r²SCAN run on Ba2Pt4Zn5 (Fmmm) finished: reflectance (450 nm) = 48 %, reflectance (550 nm) = 55 %, reflectance (633 nm) = 56 %, reflectance (650 nm) = 56 %
r²SCAN run on Ti₃C₂N (Immm) finished: reflectance (450 nm) = 42 %, reflectance (550 nm) = 37 %, reflectance (633 nm) = 34 %, reflectance (650 nm) = 34 %
r²SCAN run on Zr2Pd3Cu2 (C2/m) finished: reflectance (450 nm) = 50 %, reflectance (550 nm) = 47 %, reflectance (633 nm) = 52 %, reflectance (650 nm) = 53 %
r²SCAN run on Y4Ni3Au (Pmm2) finished: reflectance (450 nm) = 53 %, reflectance (550 nm) = 57 %, reflectance (633 nm) = 56 %, reflectance (650 nm) = 56 %